Ti₂Ge₃Si in C222₁
functional: r2SCAN meta-GGA
net magnetization: 0.00 Bohr magnetons per atom

Ga₈AsP₇ in F4̄3m
functional: HSE06 hybrid DFT
net magnetization: 0.00 Bohr magnetons per atom

ZrCuKS₃ in Cmcm
functional: HSE06 hybrid DFT
net magnetization: 0.00 Bohr magnetons per atom

NiMgSi₂O₆ in C2/c
functional: r2SCAN+U
net magnetization: 0.00 Bohr magnetons per atom

Al₂IrGd in Cmcm
functional: r2SCAN meta-GGA
net magnetization: 1.88 Bohr magnetons per atom

TiScSb in I4/mmm
functional: r2SCAN+rVV10
net magnetization: 0.00 Bohr magnetons per atom

Sc₈As₃Se₄ in C2/m
functional: r2SCAN meta-GGA
net magnetization: 0.00 Bohr magnetons per atom

Cu₂Zr₂Si₃ in P4/nmm
functional: r2SCAN meta-GGA
net magnetization: 0.00 Bohr magnetons per atom

In₄AsP₃ in Amm2
functional: r2SCAN+rVV10
net magnetization: 0.00 Bohr magnetons per atom

β-NiMn
functional: r2SCAN meta-GGA
net magnetization: 2.40 Bohr magnetons per atom

NiLaAsO in P4/nmm
functional: r2SCAN meta-GGA
net magnetization: 0.00 Bohr magnetons per atom

olivine-type TbNaGeO₄
functional: r2SCAN meta-GGA
remark: 4f moments left out
net magnetization: 0.00 Bohr magnetons per atom